Formula & Space group & System & Method & Remark & Result \\
\hline
TiTa3O6 & R-3 & - & r²SCAN+U, under hydrostatic pressure & - & bulk modulus from hydrostatic compression 171 GPa \\
Ga₂ZnON₂ & No. 156 & (112̄1) surface plane & DFT (r2SCAN) & may be polar & specific surface energy 2.00 J/m^2 \\